Simulation summary

Q: What does PBEsol give for TiAuIn2 in P4/mmm (-2.4% uniaxial strain along [001])?
A: The volume is 18.6 Å³ per atom.

Q: What does LDA give for WTaMo4 in Cmmm?
A: The formation energy is -0.10 eV per atom.

Task: estimate the r²SCAN result for ZrMnCoGe in F-43m.
Answer: lattice constant a 6.002 Å, density 8.533 g/cm³, mean distance to the nearest neighbour 2.599 Å and mean distance from Ge to its 8 nearest neighbours 2.599 Å

Task: estimate the AM05 result for MgZrGa6 in P4/mmm, tetragonal.
Answer: density of states within about 0.2 eV of the Fermi level 0.358 states/eV per atom

Task: estimate the OFR2 result for BaY3Al8 in P3m1.
Answer: volume 21.0 Å³ per atom

Q: What does BEEF-vdW give for Ba2N2I in C2/c, monoclinic?
A: The volume is 28.2 Å³ per atom.

Q: What does r²SCAN+D3(BJ)-ATM give for LuInNb2O8 in Cm, monoclinic (remark: doubtful: it includes the strain energy of another functional's geometry)?
A: The formation energy is -2.91 eV per atom.

Q: What does OFR2 give for In4NP2As in Pmm2, orthorhombic?
A: The formation energy is -0.19 eV per atom.

Task: estimate the MACE-MPA-0 (machine-learned potential) result for AgCdAsS4 in I-4, tetragonal.
Answer: formation energy -0.18 eV per atom

Task: estimate the r²SCAN result for hexagonal C40 titanium disilicide.
Answer: density of states within about 0.2 eV of the Fermi level 0.368 states/eV per atom

Q: What does HSE06 give for calcium scandium oxide (CaSc2O4) in Fd-3m, cubic?
A: The calculated band gap is 5.57 eV.

Task: estimate the LAK result for OsBi2 in Pnnm, orthorhombic.
Answer: volume 25.6 Å³ per atom